Computed values

PBEsol predicts that MgTi2B6 (C2/m) has a bulk modulus of 221 GPa.

r2SCAN+rVV10 gives La₄YON₄ (Cm, #8) a bulk modulus of 137 GPa.

r2SCAN gives Hf₂Nb₄Ge₆Sb₅Te (P4mm, #99) a bulk modulus of 116 GPa.

r2SCAN gives WGe2 (I4/mmm) a bulk modulus of 191 GPa.

r2SCAN+rVV10 predicts that Cu₂NiSn₃S₈ (R3̄m, #166) has a bulk modulus of 86 GPa.

r2SCAN predicts that Ca₃Y₃Al₂ (Im3̄m, #229) has a bulk modulus of 39 GPa.

r2SCAN+rVV10 predicts that Ag₂CdGeSe₄ (Pc, #7) has a bulk modulus of 51 GPa.

r2SCAN gives MnCo₂ (P3̄m1, #164) a bulk modulus of 161 GPa.

r2SCAN gives Gd8AgGa7O24 (P21/c) a bulk modulus of 183 GPa.

r2SCAN predicts that NaLa₃O₅ (R3̄m, #166) has a bulk modulus of 110 GPa.

r2SCAN gives Rb2TiO3 (Cmce) a bulk modulus of 35 GPa.

r2SCAN+rVV10 gives Hf₃SnS₈ (P3̄m1, #164) a bulk modulus of 37 GPa.

r2SCAN gives Pt₂InSe₃ (P3̄m1, #164) a bulk modulus of 52 GPa.

r2SCAN+rVV10 predicts that HgTe2 (P3221) has a bulk modulus of 21 GPa.

r2SCAN+rVV10 predicts that Y₂MgTe₄ (Pnma, #62) has a bulk modulus of 43 GPa.

r2SCAN+rVV10 predicts that Be₃SiPS₂Cl₃ (Fmm2, #42) has a bulk modulus of 46 GPa.

r2SCAN+U predicts that CaV₂O₄ (P2₁/c, #14) has a bulk modulus of 183 GPa.

r2SCAN gives Mn₄MoN₅ (R3m, #160) a bulk modulus of 222 GPa.

r2SCAN predicts that Ca₃CdTa₄O₁₄ (R3̄m, #166) has a bulk modulus of 166 GPa.

r2SCAN+rVV10 gives NbS (I41md) a bulk modulus of 194 GPa.

r2SCAN+U+rVV10 predicts that ordered W₀.₆Mo₀.₄O₃ (R3c, #161) has a bulk modulus of 47 GPa.

r2SCAN predicts that NaPd₆O₈ (Pm3̄, #200) has a bulk modulus of 190 GPa.

r2SCAN gives AgCu₃Mo₂Te₈ (C2, #5) a bulk modulus of 19 GPa.

r2SCAN gives Pd₃Cu₂₁Ag₂Au₁₀ (Pmmm, #47) a bulk modulus of 158 GPa.

r2SCAN predicts that Ca2Ta6C7 (P-3m1) has a bulk modulus of 173 GPa.

r2SCAN+rVV10 gives CuMgZnTe₃ (P1̄, #2) a bulk modulus of 34 GPa.

PBEsol gives MgCd₂BeTe₄ (I4̄, #82) a bulk modulus of 44 GPa.

r2SCAN gives Cr₃Fe (P4/mmm, #123) a bulk modulus of 121 GPa.

r2SCAN+rVV10 predicts that IrPdAs₄ (P2₁/c, #14) has a bulk modulus of 145 GPa.

r2SCAN predicts that Ca₄CdO₅ (C2/m, #12) has a bulk modulus of 122 GPa.

r2SCAN gives CeHf₃O₈ (P1̄, #2) a bulk modulus of 130 GPa.

r2SCAN+rVV10 gives SrBe₂P₂ (P3̄m1, #164) a bulk modulus of 81 GPa.